Calculated properties

SevenNet-l3i5 (machine-learned potential) predicts that TaAlCu4 (space group F-43m) (remark: without LO-TO splitting) has a top zone-centre optical mode of 371 1/cm. BEEF-vdW predicts that tetragonal ordered HgS₀.₂₅Se₀.₂₅Te₀.₅ (space group No. 121) (uniaxially strained by +1.2% along [110]) has a volume of 34.1 Å3/atom. OFR2 predicts that Sr2Zn4AlInSi2 (space group C2) has a density of states N(E) averaged over approximately EF ± 0.4 eV of 0.232 states/eV per atom and a formation energy referenced to the Imm2 phases of SrZn₂AlSi and SrZn₂InSi of 0.411 meV atom⁻¹. GAM gives cubic TiNi₂In (space group No. 225) a minimum optical phonon frequency ω_min at the Γ point (imaginary modes negative) of 153.6 1/cm. r2SCAN predicts that hexagonal YTiB₄ (space group No. 191) (at the lattice parameters of YZrB₄) has a ρ(300 K) of 11.3 μΩ-cm. PBEsol gives orthorhombic ordered Hg₀.₂Zn₀.₈S₀.₆Te₀.₄ (space group No. 44) (remark: doubtful: the gap is so narrow that the bands may be inverted) a CBM effective mass of 0.08 m₀. r2SCAN+D3(BJ)-ATM gives MgZn4Se5 (space group I-4) (remark: without LO-TO splitting) a top zone-centre optical mode of 296 1/cm. GW (G0W0@HSE06) predicts that trigonal Sc₃AlO₆ (space group No. 164) has a calculated lowest direct band-gap energy E_dir of 5.760 eV. r2SCAN gives rhombohedral Ba₂LaTaO₆ (space group No. 148) ([1-100] axis strained by +2.4%, remaining dimensions unchanged) (remark: without LO-TO splitting) a top zone-centre optical mode of 762 1/cm. HSE06 gives trigonal TiMoCN (space group No. 157) (at the lattice parameters of HfMoCN) a calculated bandgap of 0.00 eV. PET-OMAD-S (machine-learned potential) predicts that orthorhombic SnHfSi₂O₈ (space group No. 35) has a bulk elastic modulus of 233 GPa. r2SCAN gives tetragonal GaB₂N₂P (space group No. 119) (biaxial ε∥ = -0.5%, (110) plane) a calculated lowest direct band-gap energy E_dir of 1.176 eV. SevenNet-l3i5 (machine-learned potential) gives rhombohedral Mg₂RuGa₃ (space group No. 166) a minimum optical phonon frequency ω_min at the Γ point (imaginary modes negative) of 40.16 1/cm. PBEsol gives CaMgLuWO6 (space group Cm) (remark: without LO-TO splitting) a top zone-centre optical mode of 775 1/cm. rVV10 predicts that trigonal Sc₂O₂Se (space group No. 164) (remark: without LO-TO splitting) has a top zone-centre optical mode of 483 1/cm. r2SCAN gives cubic NiAlGe (space group No. 216) (under 4 GPa) (remark: without LO-TO splitting) a top zone-centre optical mode of 310 1/cm.